Simulation summary

With r2SCAN+rVV10, we obtain for the reaction Ge-H* + Hf(NEtMe)4 → Ge-Hf(NEtMe)3* + HNEtMe (ligand exchange on a hydrogen-ended surface) on Ge(100)-(2×1), with one H on each dimer atom (1.28 nm² cell) a Hf-Ge internuclear distance across the new bond in the optimized product structure of 2.79 angstrom.
Calculations on the reaction Ge-H* + Hf(NMe2)4 → Ge-Hf(NMe2)3* + HNMe2 (Hf(NMe2)4 = tetrakis(dimethylamido)hafnium) on Si0.5Ge0.5(100)-2×1 surface with one hydrogen atom bonded to each end of every dimer (supercell area of 1.22 nm²) with r2SCAN+rVV10 (remark: one random arrangement of the alloy) yield a length of the Hf-Ge bond created by the reaction, measured in the product of 2.76 angstrom.